Calculated properties

| crystal | space group | theory | formation energy [eV atom⁻¹] |
|---|---|---|---|
| Cs₄Na₂Li₂Cu₂Ga₂Se₅S₃ | C2, monoclinic | HSEsol | -1.12 |